PBEsol gives Co substituting for Au (site 2 of 3) in La2Au4CuGa3 (P-4m2) (1 in 16) (remark: doubtful) a largest local spin magnetic moment μ_spin of 0.387 μB.
PBEsol+U gives BaCrSeO6 (C2) a largest local spin magnetic moment μ_spin of 2.031 μB.
PBEsol gives the (010) surface of Rb2P2MnS6 (P21/c) (6.1 Å film) a largest local spin magnetic moment μ_spin of 4.302 μB.
HISS gives a (001) slab of VNbO4 (I4_1/a) (film thickness 5.1 Å) a largest local spin magnetic moment μ_spin of 1.583 μB.
optPBE-vdW gives UOS (P4/nmm) a largest local spin magnetic moment μ_spin of 1.924 μB. Experiment gives UOS (P4/nmm) an ordered moment of 2 μB (PbFCl type, for U).
r²SCAN+rVV10 predicts that the (11-20) surface of RbMgCrBr6 (P312) (6.6 Å film) has a largest local spin magnetic moment μ_spin of 2.870 μB.
r2SCAN predicts that a (100) slab of KCeSe4 (P4/nbm) (film thickness 6.3 Å) has a largest local spin magnetic moment μ_spin of 0.923 μB.
vdW-DF-C09 gives the (11-20) surface of BaOsFeO6 (P312) (10.2 Å film) (remark: doubtful) a largest local spin magnetic moment μ_spin of 3.248 μB.
r2SCAN gives Y2MnSe3S (R-3m) a largest local spin magnetic moment μ_spin of 4.383 μB.
r2SCAN gives a (100)-cut slab of MnGe4Se5 (around 9 Å in thickness) a largest local spin magnetic moment μ_spin of 4.383 μB.
r²SCAN+rVV10 predicts that the (001) surface of NaRhF6 (Fm-3m) (4.2 Å film) has a largest local spin magnetic moment μ_spin of 1.107 μB.
HSE06 gives Sb_S (site 2 of 3) in CaPS3 (P2_1/c) (1 of 24 replaced) (remark: doubtful: differences from other cells or methods may come from unequal k-meshes, smearings or other settings) a largest local spin magnetic moment μ_spin of 0.287 μB.
HISS gives MoRu2Co (P-6m2) (remark: doubtful: the run may have ended in a false, metastable or unconverged electronic or spin state) a largest local spin magnetic moment μ_spin of 2.490 μB.
HSE06 gives a (11-20) slab of NaCrSe2 (R3m) (film thickness 3.7 Å) a largest local spin magnetic moment μ_spin of 3.296 μB.
r2SCAN gives Ge_B in SrCu2B2O6 (I4/mcm) (1 of 8 replaced) (remark: not the ground state) a largest local spin magnetic moment μ_spin of 0.784 μB.
r²SCAN+rVV10 predicts that a (100) slab of dirubidium chromium tetrachloride (I4/mmm) (film thickness 7.4 Å) has a largest local spin magnetic moment μ_spin of 3.609 μB.
PBEsol gives the (010) surface of ErSeO3Cl (Pnma) (3.5 Å film) a largest local spin magnetic moment μ_spin of 2.790 μB.
r2SCAN predicts that a neutral Bi vacancy in ScBi2S4Br (C2/m) (48-atom cell) (remark: doubtful: differences from other cells or methods may come from unequal k-meshes, smearings or other settings) has a largest local spin magnetic moment μ_spin of 0.323 μB.
HISS gives a (001) slab of gadolinium disulfide (P2_1/c) (film thickness 3.9 Å) a largest local spin magnetic moment μ_spin of 7.004 μB.
HSE06 predicts that a 2D sheet of Sn2NiF6 (P-3) (2-layer-thick film) has a largest local spin magnetic moment μ_spin of 1.794 μB.
optPBE-vdW gives Sc2VAlO6 (R3) a largest local spin magnetic moment μ_spin of 1.743 μB.
HSE06 gives Cs2MoOF5 (I4mm) a largest local spin magnetic moment μ_spin of 0.910 μB.
r2SCAN gives CsCrTe2 (R3m) a largest local spin magnetic moment μ_spin of 3.411 μB.
MS-PBEl gives HoTlS2 (R-3m) (remark: not the ground state) a largest local spin magnetic moment μ_spin of 3.887 μB.